Simulation summary

Q: What does r2SCAN give for MgVFe4 (F-43m)?
A: The logarithmic volume derivative of the magnetic moment is 0.90 and the bulk modulus −V(∂P/∂V) is 119 GPa.

Task: estimate the r2SCAN result for TiPt5P (P4/mmm).
Answer: logarithmic volume derivative of the magnetic moment 1.18 and bulk modulus −V(∂P/∂V) 239 GPa

Q: What does r2SCAN give for Ti4Fe2As3 (Amm2, orthorhombic)?
A: The logarithmic volume derivative of the magnetic moment is 1.45 and the bulk modulus −V(∂P/∂V) is 148 GPa.

Task: estimate the r2SCAN result for WCr8 (I4/mmm, tetragonal).
Answer: logarithmic volume derivative of the magnetic moment 2.02 and bulk modulus −V(∂P/∂V) 123 GPa

Q: What does r2SCAN give for FeNi4Zn5 (P4/mmm, tetragonal)?
A: The logarithmic volume derivative of the magnetic moment is 0.88 and the bulk modulus −V(∂P/∂V) is 159 GPa.

Q: What does r2SCAN give for Mn6ZnP4 (P-6m2, hexagonal)?
A: The logarithmic volume derivative of the magnetic moment is 1.71 and the bulk modulus −V(∂P/∂V) is 54.6 GPa.

Task: estimate the r2SCAN result for Ca2MnPd3As4 (P-4m2, tetragonal).
Answer: logarithmic volume derivative of the magnetic moment 0.41 and bulk modulus −V(∂P/∂V) 87.5 GPa

Task: estimate the r2SCAN result for CePd2In (P63/mmc, hexagonal).
Answer: logarithmic volume derivative of the magnetic moment 1.16 and bulk modulus −V(∂P/∂V) 87.6 GPa

Task: estimate the r2SCAN result for Sc4FeBi (C2/c, monoclinic).
Answer: logarithmic volume derivative of the magnetic moment 0.22 and bulk modulus −V(∂P/∂V) 58.1 GPa

Task: estimate the r2SCAN+rVV10 result for Y3CoBi (P21/m).
Answer: logarithmic volume derivative of the magnetic moment 1.83 and bulk modulus −V(∂P/∂V) 63.6 GPa

Q: What does r2SCAN give for La12Co6Te (Im-3, cubic)?
A: The logarithmic volume derivative of the magnetic moment is 3.31 and the bulk modulus −V(∂P/∂V) is 35.7 GPa.

Task: estimate the r2SCAN result for CrPd4Pt (Pmmm, orthorhombic).
Answer: logarithmic volume derivative of the magnetic moment 0.80 and bulk modulus −V(∂P/∂V) 186 GPa

Task: estimate the r2SCAN result for Fe2Rh6Ir (C2/m).
Answer: logarithmic volume derivative of the magnetic moment 1.30 and bulk modulus −V(∂P/∂V) 250 GPa

Q: What does r2SCAN give for MgCoNiGa (F-43m, cubic)?
A: The logarithmic volume derivative of the magnetic moment is 1.46 and the bulk modulus −V(∂P/∂V) is 126 GPa.

Q: What does r2SCAN give for La5Ge4 (Pnma)?
A: The logarithmic volume derivative of the magnetic moment is 0.51 and the bulk modulus −V(∂P/∂V) is 56.3 GPa.

Q: What does r2SCAN give for ScV2Ru3 (P4/mmm, tetragonal)?
A: The logarithmic volume derivative of the magnetic moment is 8.13 and the bulk modulus −V(∂P/∂V) is 212 GPa.

Task: estimate the r2SCAN result for Co24Ni5 (I-43m, cubic).
Answer: logarithmic volume derivative of the magnetic moment 0.63 and bulk modulus −V(∂P/∂V) 208 GPa

Q: What does r2SCAN give for Y6Ga2S (P21/c, monoclinic)?
A: The logarithmic volume derivative of the magnetic moment is 0.27 and the bulk modulus −V(∂P/∂V) is 58.5 GPa.

Task: estimate the r2SCAN+U result for NaMn7O12 (Im-3, cubic).
Answer: logarithmic volume derivative of the magnetic moment 0.40 and bulk modulus −V(∂P/∂V) 201 GPa

Task: estimate the r2SCAN result for VCrC (Fdd2, orthorhombic).
Answer: logarithmic volume derivative of the magnetic moment 6.43 and bulk modulus −V(∂P/∂V) 182 GPa

Task: estimate the r2SCAN+rVV10 result for Ba2TaS4 (I4/mmm, tetragonal).
Answer: logarithmic volume derivative of the magnetic moment 1.27 and bulk modulus −V(∂P/∂V) 70.8 GPa

Task: estimate the r2SCAN result for Co2NiIrGa4 (R-3m, rhombohedral).
Answer: logarithmic volume derivative of the magnetic moment 1.38 and bulk modulus −V(∂P/∂V) 181 GPa

Q: What does r2SCAN give for LaZrZn4 (P6/mmm)?
A: The logarithmic volume derivative of the magnetic moment is 1.22 and the bulk modulus −V(∂P/∂V) is 80.5 GPa.

Q: What does r2SCAN give for Ti2FeCo3 (R-3m, rhombohedral)?
A: The logarithmic volume derivative of the magnetic moment is 1.41 and the bulk modulus −V(∂P/∂V) is 164 GPa.

Task: estimate the r2SCAN result for CuPdAsO6 (P-31c, trigonal).
Answer: logarithmic volume derivative of the magnetic moment 0.10 and bulk modulus −V(∂P/∂V) 162 GPa

Task: estimate the r2SCAN result for Ti5VFe4 (P4/mmm, tetragonal).
Answer: logarithmic volume derivative of the magnetic moment 2.88 and bulk modulus −V(∂P/∂V) 177 GPa

Q: What does r2SCAN give for CrMnAl24 (C2/m, monoclinic)?
A: The logarithmic volume derivative of the magnetic moment is 7.23 and the bulk modulus −V(∂P/∂V) is 80.8 GPa.

Q: What does r2SCAN give for MnCoAs (P-62m, hexagonal)?
A: The logarithmic volume derivative of the magnetic moment is 0.93 and the bulk modulus −V(∂P/∂V) is 132 GPa.

Q: What does r2SCAN give for Zr3Ti3NiAs2 (P-62m, hexagonal)?
A: The logarithmic volume derivative of the magnetic moment is 12.9 and the bulk modulus −V(∂P/∂V) is 140 GPa.

Q: What does r2SCAN give for gamma-FeSi2?
A: The logarithmic volume derivative of the magnetic moment is 5.97 and the bulk modulus −V(∂P/∂V) is 151 GPa.
In experiments on FeSi2 (Cmce), the bulk modulus is 243.5 GPa.

Task: estimate the r2SCAN result for Co2Ni9Zn (P4/mmm, tetragonal).
Answer: logarithmic volume derivative of the magnetic moment 0.55 and bulk modulus −V(∂P/∂V) 209 GPa

Q: What does r2SCAN give for La8Co2In (C2/m, monoclinic)?
A: The logarithmic volume derivative of the magnetic moment is 2.46 and the bulk modulus −V(∂P/∂V) is 31.4 GPa.